| Crystal | Space group | System | Functional | Result |
|---|---|---|---|---|
| monoclinic ordered Hf0.25Ti2.75N4 | Pm | - | DFT-PBEsol | volume per atom 9.9 Å³/atom |
| tetragonal KLiCrO4(100) surface | I-4 | 8.3 Å thick layer | PET-MAD-S 1.6 (machine-learned potential) | surface energy per unit area 0.27 J/m² |
| hexagonal TiPtSi | P6_3mc | neutral titanium-on-silicon antisite defect, relative to the pure elements, supercell of 36 atoms | MACE-MPA-0 (machine-learned potential) | formation energy E_f 1.53 eV |
| rhombohedral MgSc2MoO6 | R3 | bismuth dopant on a magnesium site, 1 of 4 replaced | B3LYP | theoretical electronic gap between occupied and empty levels 2.062 eV; total magnetic moment per cell 9 Bohr magnetons; largest local spin magnetic moment μ_spin 1.876 Bohr magnetons |